DFT results

r2SCAN predicts that chalcopyrite ZnSiSb2 has a m_h* (harmonic average over directions) of 0.124 mₑ.